{"compound": "NH3 attack on a Si(OSiH3)3-OH cluster representing SiO2 with Si–O bond rupture in aqueous medium", "system": "explicit solvation by 3 further H2O, 1 mol dm⁻³ etchant, by an associative mechanism", "method": "ωB97M-V/C-PCM//B3LYP-D4", "remark": "this method missed its lab check", "Gibbs energy of the reactant complex relative to the separated reactants (25 °C) [kJ/mol]": 20.2, "Gibbs energy of the first transition state relative to the separated reactants (Si-N forms, 25 °C) [kJ/mol]": 55.6, "Gibbs energy of the first intermediate relative to the separated reactants (adduct, 25 °C) [kJ/mol]": 51.9, "Gibbs energy of the second transition state relative to the separated reactants (Si-O forms, 25 °C) [kJ/mol]": 86.5, "Gibbs energy of the second intermediate relative to the separated reactants (adduct, 25 °C) [kJ/mol]": 79.3, "Gibbs energy of the third transition state relative to the separated reactants (3 H transfers, 25 °C) [kJ/mol]": 110.0}
{"compound": "the aqueous cleavage of the Ge-Si bond of Ge(GeH3)(SiH3)(OH)-SiH3 (a cluster model of SiGe) by HF", "system": "3 further explicit waters, etchant at 1 mol/L, direct path with no adduct", "method": "r2SCAN-D4/SMD//B3LYP-D4", "remark": "this method missed its lab check", "Gibbs energy of the reactant complex relative to the separated reactants (25 °C) [kJ/mol]": 14.4, "Gibbs energy of the transition state relative to the separated reactants (Ge-F forms, Ge-Si breaks and 2 H transfers, 25 °C) [kJ/mol]": 146.6, "Gibbs energy of the product complex relative to the separated reactants (25 °C) [kJ/mol]": -1.1}
{"compound": "HBr attack on an InCl2(H2O)-AsH2 cluster representing InAs with In–As bond rupture in aqueous medium", "system": "microsolvated by 3 additional H2O, c(preassociated etchant) = 1 mol/L, entering ligand first adds to the metal center", "method": "PBE0-D3(BJ)/SMD//B3LYP-D4", "remark": "this method missed its lab check; includes the metal's uptake of water; the metal may hold too few waters", "Gibbs energy of the reactant complex relative to the separated reactants (25 °C) [kJ/mol]": 11.6, "Gibbs energy of the first transition state relative to the separated reactants (In-Br forms, 25 °C) [kJ/mol]": 25.9, "Gibbs energy of the first intermediate relative to the separated reactants (with the bond whole and a new group other than water on the metal, 25 °C) [kJ/mol]": -21.2, "Gibbs energy of the second transition state relative to the separated reactants (H transfer, 25 °C) [kJ/mol]": 25.0, "Gibbs energy of the second intermediate relative to the separated reactants (with the bond whole and a new group other than water on the metal, 25 °C) [kJ/mol]": 5.4, "Gibbs energy of the third transition state relative to the separated reactants (In-As breaks, 25 °C) [kJ/mol]": 17.1}
{"compound": "the aqueous cleavage of the Ge-H bond of GeH2(SiH3)-H (a cluster model of SiGe) by F⁻", "system": "3 further explicit waters, etchant at 1 mol/L, direct path with no adduct", "method": "DLPNO-CCSD(T)/CBS//B3LYP-D4 plus ωB97M-V/SMD solvation", "remark": "this method missed its lab check", "Gibbs energy of the reactant complex relative to the separated reactants (25 °C) [kJ/mol]": 35.8, "Gibbs energy of the transition state relative to the separated reactants (Ge-F forms, Ge-H breaks and H transfer, 25 °C) [kJ/mol]": 194.8, "Gibbs energy of the product complex relative to the separated reactants (25 °C) [kJ/mol]": 63.3}
{"compound": "HF-promoted aqueous hydrolysis of Si(OH)2F-F at the Si-F bond", "system": "explicit solvation by 3 further H2O, 1 mol dm⁻³ etchant, by an associative mechanism", "method": "LC-ωPBE-D3(BJ)/SMD//B3LYP-D4", "remark": "this method missed its lab check", "Gibbs energy of the reactant complex relative to the separated reactants (25 °C) [kJ/mol]": 15.3, "Gibbs energy of the first transition state relative to the separated reactants (Si-O forms and H transfer, 25 °C) [kJ/mol]": 39.1, "Gibbs energy of the intermediate relative to the separated reactants (adduct, 25 °C) [kJ/mol]": 25.5, "Gibbs energy of the second transition state relative to the separated reactants (Si-F breaks and 4 H transfers, 25 °C) [kJ/mol]": 56.0, "Gibbs energy of the product complex relative to the separated reactants (25 °C) [kJ/mol]": 35.5}
{"compound": "wet-etch step in which aqueous OH⁻ breaks the Si-H bond of SiGe (modeled as the cluster SiH2(GeH3)-H)", "system": "explicit solvation by 3 further H2O, 1 mol dm⁻³ etchant, by an associative mechanism", "method": "DLPNO-CCSD(T)/CBS//B3LYP-D4 plus ωB97M-V/SMD solvation", "remark": "this method missed its lab check", "Gibbs energy of the reactant complex relative to the separated reactants (25 °C) [kJ/mol]": 30.7, "Gibbs energy of the first transition state relative to the separated reactants (Si-O forms, 25 °C) [kJ/mol]": 57.8, "Gibbs energy of the first intermediate relative to the separated reactants (adduct, 25 °C) [kJ/mol]": 22.4, "Gibbs energy of the second transition state relative to the separated reactants (Si-H breaks, 25 °C) [kJ/mol]": 75.9, "Gibbs energy of the second intermediate relative to the separated reactants (with the bond broken and a new group on the center, 25 °C) [kJ/mol]": 60.1, "Gibbs energy of the product complex relative to the separated reactants (25 °C) [kJ/mol]": -65.5}
{"compound": "rupture of the Ge–H bond in Ge(GeH3)2(OH)-H (a cluster representing germanium) on reaction with HF2⁻ in aqueous medium", "system": "explicit solvation by 3 further H2O, 1 mol dm⁻³ etchant, by an associative mechanism", "method": "PBE0-D3(BJ)/SMD//B3LYP-D4", "remark": "this method missed its lab check", "Gibbs energy of the reactant complex relative to the separated reactants (25 °C) [kJ/mol]": 23.4, "Gibbs energy of the intermediate relative to the separated reactants (adduct, 25 °C) [kJ/mol]": 42.0, "Gibbs energy of the second transition state relative to the separated reactants (Ge-H breaks and H transfer, 25 °C) [kJ/mol]": 115.3, "Gibbs energy of the product complex relative to the separated reactants (25 °C) [kJ/mol]": 12.4}
{"compound": "aqueous-phase hydrolysis of the Si–O linkage in Si(CH3)3-OSiH3, a cluster mimicking a low-dielectric-constant organosilicate, with the assistance of H2SO4", "system": "with 3 extra water molecules treated explicitly, 1 mol L⁻¹ preassembled etchant, via an associative pathway", "method": "ωB97M-V/SMD//B3LYP-D4", "remark": "this method missed its lab check", "Gibbs energy of the reactant complex relative to the separated reactants (25 °C) [kJ/mol]": 25.5, "Gibbs energy of the first transition state relative to the separated reactants (Si-O forms and H transfer, 25 °C) [kJ/mol]": 87.3, "Gibbs energy of the intermediate relative to the separated reactants (adduct, 25 °C) [kJ/mol]": 81.5, "Gibbs energy of the second transition state relative to the separated reactants (Si-O breaks and H transfer, 25 °C) [kJ/mol]": 82.3, "Gibbs energy of the product complex relative to the separated reactants (25 °C) [kJ/mol]": 36.2}
{"compound": "Si-H bond breaking by aqueous NH2O⁻ etchant on silicon (SiH(SiH3)2-H cluster model)", "system": "explicit solvation by 3 further H2O, 1 mol dm⁻³ etchant, by an associative mechanism", "method": "LC-ωPBE-D3(BJ)/SMD//B3LYP-D4", "remark": "this method missed its lab check", "Gibbs energy of the reactant complex relative to the separated reactants (25 °C) [kJ/mol]": 26.7, "Gibbs energy of the first transition state relative to the separated reactants (Si-O forms, 25 °C) [kJ/mol]": 28.7, "Gibbs energy of the intermediate relative to the separated reactants (adduct, 25 °C) [kJ/mol]": 15.8, "Gibbs energy of the second transition state relative to the separated reactants (Si-H breaks and H transfer, 25 °C) [kJ/mol]": 75.0, "Gibbs energy of the product complex relative to the separated reactants (25 °C) [kJ/mol]": -37.4}
{"compound": "Si(CH3)(OH)2–OSiH3 + H3PO4 (aqueous Si–O cleavage, low-k organosilicate cluster model)", "system": "explicit solvation by 3 further H2O, 1 mol dm⁻³ etchant, by an associative mechanism", "method": "ωB97M-V/C-PCM//B3LYP-D4", "remark": "this method missed its lab check", "Gibbs energy of the reactant complex relative to the separated reactants (25 °C) [kJ/mol]": 15.9, "Gibbs energy of the first transition state relative to the separated reactants (Si-O forms, 25 °C) [kJ/mol]": 75.7, "Gibbs energy of the intermediate relative to the separated reactants (adduct, 25 °C) [kJ/mol]": 70.4, "Gibbs energy of the second transition state relative to the separated reactants (Si-O breaks and H transfer, 25 °C) [kJ/mol]": 86.9, "Gibbs energy of the product complex relative to the separated reactants (25 °C) [kJ/mol]": 19.8}
{"compound": "aqueous cleavage of the Si-N bond of Si(OPO(OH)2)(OH)2-NHSiH3 (a cluster model of nitride in phosphoric acid) by water", "system": "associative mechanism, in pure water, 3 extra water molecules treated explicitly", "method": "PBE0-D3(BJ)/SMD//B3LYP-D4", "remark": "this method missed its lab check", "Gibbs energy of the reactant complex relative to the separated reactants (25 °C) [kJ/mol]": -34.1, "Gibbs energy of the first transition state relative to the separated reactants (Si-O forms, 25 °C) [kJ/mol]": 6.2, "Gibbs energy of the first intermediate relative to the separated reactants (adduct, 25 °C) [kJ/mol]": -1.2, "Gibbs energy of the second intermediate relative to the separated reactants (adduct, 25 °C) [kJ/mol]": -31.4, "Gibbs energy of the third transition state relative to the separated reactants (Si-N breaks, 25 °C) [kJ/mol]": -12.4, "Gibbs energy of the product complex relative to the separated reactants (25 °C) [kJ/mol]": -69.8}
{"compound": "H3PO4-assisted hydrolysis of the Ge–Si bond in the SiGe cluster model GeH2(SiH3)-SiH3 in aqueous solution", "system": "3 extra explicit H2O, [etchant] = 1 M, direct route, no adduct", "method": "ωB97M-V/SMD//B3LYP-D4", "remark": "this method missed its lab check", "Gibbs energy of the reactant complex relative to the separated reactants (25 °C) [kJ/mol]": 30.0, "Gibbs energy of the transition state relative to the separated reactants (Ge-O forms, Ge-Si breaks and H transfer, 25 °C) [kJ/mol]": 207.1, "Gibbs energy of the product complex relative to the separated reactants (25 °C) [kJ/mol]": 29.2}
{"compound": "Si-Ge bond-breaking step in wet etching of SiGe (modeled by the SiH2F-GeH3 cluster) by liquid water", "system": "associative mechanism, in pure water, 3 extra water molecules treated explicitly", "method": "ωB97M-V/SMD//B3LYP-D4", "remark": "this method missed its lab check", "Gibbs energy of the reactant complex relative to the separated reactants (25 °C) [kJ/mol]": 19.7, "Gibbs energy of the first intermediate relative to the separated reactants (adduct, 25 °C) [kJ/mol]": 68.2, "Gibbs energy of the second transition state relative to the separated reactants (Si-Ge breaks, 25 °C) [kJ/mol]": 70.1, "Gibbs energy of the second intermediate relative to the separated reactants (with the bond broken and a new group on the center, 25 °C) [kJ/mol]": 57.0, "Gibbs energy of the third transition state relative to the separated reactants (2 H transfers, 25 °C) [kJ/mol]": 58.4, "Gibbs energy of the product complex relative to the separated reactants (25 °C) [kJ/mol]": -78.8}
{"compound": "neutral aqueous hydrolysis of the Si–O linkage in a Si(NH2)2(OH)-OSiH3 cluster representing silicon oxynitride", "system": "associative mechanism, in pure water, 3 extra water molecules treated explicitly", "method": "LC-ωPBE-D3(BJ)/SMD//B3LYP-D4", "remark": "this method missed its lab check", "Gibbs energy of the reactant complex relative to the separated reactants (25 °C) [kJ/mol]": 13.5, "Gibbs energy of the first transition state relative to the separated reactants (Si-O forms and 2 H transfers, 25 °C) [kJ/mol]": 55.5, "Gibbs energy of the first intermediate relative to the separated reactants (adduct, 25 °C) [kJ/mol]": -12.5, "Gibbs energy of the second transition state relative to the separated reactants (H transfer, 25 °C) [kJ/mol]": 8.8, "Gibbs energy of the second intermediate relative to the separated reactants (adduct, 25 °C) [kJ/mol]": 1.2, "Gibbs energy of the third transition state relative to the separated reactants (Si-O forms and H transfer, 25 °C) [kJ/mol]": 47.8}
{"compound": "the aqueous cleavage of the Si-Ge bond of SiH(GeH3)(SiH3)-GeH3 (a cluster model of SiGe) by HF2⁻", "system": "3 further explicit waters, etchant at 1 mol/L, associative path", "method": "LC-ωPBE-D3(BJ)/SMD//B3LYP-D4", "remark": "this method missed its lab check", "Gibbs energy of the reactant complex relative to the separated reactants (25 °C) [kJ/mol]": 31.3, "Gibbs energy of the first transition state relative to the separated reactants (Si-F forms, 25 °C) [kJ/mol]": 70.3, "Gibbs energy of the first intermediate relative to the separated reactants (adduct, 25 °C) [kJ/mol]": 71.3, "Gibbs energy of the second intermediate relative to the separated reactants (with the bond broken and a new group on the center, 25 °C) [kJ/mol]": 112.6, "Gibbs energy of the third transition state relative to the separated reactants (2 H transfers, 25 °C) [kJ/mol]": 113.1, "Gibbs energy of the product complex relative to the separated reactants (25 °C) [kJ/mol]": -19.3}
{"compound": "In-As bond-breaking step in wet etching of InAs (modeled by the InCl2(H2O)-AsH2 cluster) by liquid water", "system": "+3 explicit H2O, pure H2O, hydrolysis", "method": "r2SCAN-D4/SMD//B3LYP-D4", "remark": "this method missed its lab check; includes the metal's uptake of water; the metal may hold too few waters", "Gibbs energy of the reactant complex relative to the separated reactants (25 °C) [kJ/mol]": 1.7, "Gibbs energy of the first transition state relative to the separated reactants (H transfer, 25 °C) [kJ/mol]": 73.1, "Gibbs energy of the intermediate relative to the separated reactants (with the bond whole and no new group other than water on the metal, 25 °C) [kJ/mol]": 34.7, "Gibbs energy of the second transition state relative to the separated reactants (In-As breaks, 25 °C) [kJ/mol]": 47.3, "Gibbs energy of the product complex relative to the separated reactants (25 °C) [kJ/mol]": 42.9}